{"formula": "B1 lanthanum arsenide(001) surface", "case": "12.4 Å film", "xc": "PBEsol", "remark": "doubtful: it includes the strain energy of another functional's geometry", "surface formation energy [J/m²]": 0.66}
{"formula": "NiZnAl4", "sg": "I422", "case": "(100) surface, 15.1 Å film", "xc": "LDA", "remark": "doubtful: it includes the strain energy of another functional's geometry", "surface formation energy [J/m²]": 1.33}
{"formula": "TaInSe2(11-20) surface", "sg": "P-6m2", "case": "6.8 Å film", "xc": "PBEsol", "surface formation energy [J/m²]": 0.94}
{"formula": "CuGaPCl", "sg": "R3m", "case": "(11-20) surface, 5.8 Å film", "xc": "PBE", "surface formation energy [J/m²]": 0.42}
{"formula": "InGaAlP3", "sg": "Cm", "case": "(010) surface, 6.0 Å film", "xc": "LAK", "remark": "doubtful: it includes the strain energy of another functional's geometry", "surface formation energy [J/m²]": 0.94}
{"formula": "WC-type niobium mononitride(11-20) surface", "sg": "P-6m2", "case": "5.9 Å film", "xc": "r²SCAN", "remark": "doubtful: it includes the strain energy of another functional's geometry", "surface formation energy [J/m²]": 3.16}
{"formula": "B1 hafnium monocarbide(110) surface", "case": "9.8 Å film", "experimental value": "HfC (phase not stated): mean surface energy 2.13 J/m² (1723 K, multiphase equilibrium)", "xc": "PBE", "remark": "doubtful: it includes the strain energy of another functional's geometry", "surface formation energy [J/m²]": 3.64}
{"formula": "Th2Ga(101) surface", "sg": "I4/mcm", "case": "9.1 Å film", "xc": "LDA (VWN)", "remark": "doubtful: it includes the strain energy of another functional's geometry", "surface formation energy [J/m²]": 1.43}